{"formula": "intermetallic La₃Au₈Al₃", "sg": "C2/m", "xc": "r2SCAN", "G-modulus [GPa]": 31.6, "Young's modulus of elasticity [GPa]": 85.6, "Poisson's ratio ν": 0.35, "ρ [g/cm^3]": 11.6, "bulk modulus [GPa]": 94.0, "universal anisotropy": 0.49}
{"formula": "cesium gold chloride (CsAuCl₄)", "sg": "C2/c", "xc": "r²SCAN+rVV10", "electron density-of-states effective mass [m_e]": 6.0, "electron effective density of states (Nc) at 300 K [cm^-3]": 3.7e+20, "E_CB2 − E_CB1 [eV]": 0.11, "effective mass of holes [m_e]": 2.9, "m_dh* [m_e]": 6.1, "300 K effective density of valence-band states N_V [cm^-3]": 3.7e+20}
{"formula": "LaAuOSe", "sg": "Cmme", "xc": "r2SCAN", "5d-projected electron count per La site in the occupied bands": 1.2, "centre of gravity of the occupied La 5d states with respect to the top of the valence band [eV]": -3.92, "4f-projected electron count per La site in the occupied bands": 0.2, "centre of gravity of the occupied La 4f states with respect to the top of the valence band [eV]": -3.11, "5d-projected electron count per Au site in the occupied bands": 9.6, "centre of gravity of the occupied Au 5d states with respect to the top of the valence band [eV]": -3.95}
{"formula": "barium zinc tin silicide (BaZn₂SnSi)", "sg": "I4mm", "xc": "r2SCAN", "Fermi-level DOS projected onto Ba 5d orbitals (per eV per Ba atom)": 0.16, "Fermi-level DOS projected onto Zn 3d orbitals (per eV per Zn atom)": 0.007, "Fermi-level DOS projected onto Sn 5s orbitals (per eV per Sn atom)": 0.012, "Fermi-level DOS projected onto Sn 5p orbitals (per eV per Sn atom)": 0.25, "Fermi-level DOS projected onto Si 3p orbitals (per eV per Si atom)": 0.21}
{"formula": "intermetallic Pd₆CuZn₂", "sg": "Fmmm", "xc": "r2SCAN", "(ρλ)_max (worst transport axis) [×10⁻¹⁶ Ω m²]": 11.3}
{"formula": "Tl4Nd3BiS8", "sg": "R-3m", "xc": "r²SCAN+rVV10", "remark": "4f levels left out", "theoretical electronic band gap [eV]": 1.3}
{"formula": "Y2GeTaN5", "sg": "Cmc21", "xc": "r2SCAN", "main component V_zz of the EFG tensor at Ge [×10²¹ V/m²]": 8.51, "η of the EFG at Ge": 0.02, "Ge quadrupolar coupling constant C_Q (absolute value) [MHz]": 40.3, "highest NQR transition frequency for Ge [MHz]": 6.72, "main component V_zz of the EFG tensor at Ta [×10²¹ V/m²]": -8.85, "η of the EFG at Ta": 0.92}
{"formula": "rubidium telluride (Rb₂Te₂)", "sg": "Pbam", "xc": "r²SCAN+rVV10", "electron density-of-states effective mass [m_e]": 2.7, "electron effective density of states (Nc) at 300 K [cm^-3]": 1.1e+20, "E_CB2 − E_CB1 [eV]": 0.00, "effective mass of holes [m_e]": 0.67, "m_dh* [m_e]": 0.79, "300 K effective density of valence-band states N_V [cm^-3]": 1.8e+19}